We ran BEEF-vdW on ordered TiTe0.5Se0.5 (No. 187) (cell parameters taken from Zr2TeSe) and found that its electronic density of states near the Fermi level (within about 0.2 eV) is 0.779 states/eV per atom and its avg. Fermi velocity vF is 1.995 10⁵ m/s. We ran DFT-PBEsol on FeCSi (No. 12) (remark: not the ground state) and found that its magnetization M is 0.14 μB per atom. When Cr5Se4 (No. 87) is calculated with DFT-r2SCAN, the formation energy is -0.17 eV per atom. We ran vdW-DF3-opt1 on NbWMn4 (No. 164) (+3% equibiaxial strain in (0001), other strain components zero) (remark: doubtful: the average over energy may be far from the value at the Fermi level itself, and can even change the other way) and found that its electronic density of states near the Fermi level (within about 0.4 eV) is 1.498 states/eV per atom. We ran DFT-HSE06 on monoclinic tungsten trioxide (No. 14) and found that its calculated direct band gap is 2.692 eV. In the lab, it shows a smallest direct gap of 3.5 eV (direct optical gap, photoelectrochemical). When LuClAt2 (No. 160) is calculated with LDA (VWN), the calculated direct band gap is 1.720 eV. We ran DFT-PBEsol on Pt3Al (No. 65) and found that its density is 17.28 g/cc, its nearest-neighbor distance averaged over all atoms is 2.720 angstrom, its lattice parameter along the a axis is 5.449 angstrom, its cell parameter along the b axis is 7.375 angstrom, its cell length c is 2.928 angstrom and its ⟨d⟩ from the Pt site to its 12 NNs is 2.755 angstrom. In the lab, Pt3Al (phase not stated) shows a density of 17.453 g/cm³ (X-ray). We ran DFT-PBEsol on Co3Al2Si (P-3m1) and found that its density is 6.556 g/cc, its nearest-neighbor distance averaged over all atoms is 2.401 angstrom, its lattice parameter along the a axis is 3.951 angstrom, its cell length c is 4.851 angstrom and its ⟨d⟩ from the Al site to its 14 NNs is 2.583 angstrom.